DFT results

1. Ga2LaSr in P-1, triclinic, In-for-Ga substitution (8-fold site), 1 in every 16 substituted: DFT (r2SCAN) density of states within about 0.4 eV of the Fermi level 0.709 states/eV per atom
2. V2PdAgS4 in P-3m1, neutral Pd-on-Ag antisite, 32-atom cell: SCAN density of states within about 0.4 eV of the Fermi level 0.462 states/eV per atom